DFT results

cyclo[CH2CH2CH2CH2CH2CH2] on Si-terminated C54 TiSi2(111) by rev-vdW-DF2 (remark: this method missed its lab check on binding energies) → harmonic-oscillator adsorption free energy at 10 Pa, 200 °C 0.66 eV, harmonic-oscillator adsorption free energy at 10 Pa, 300 °C 0.88 eV, harmonic-oscillator adsorption free energy at 10 Pa, 400 °C 1.10 eV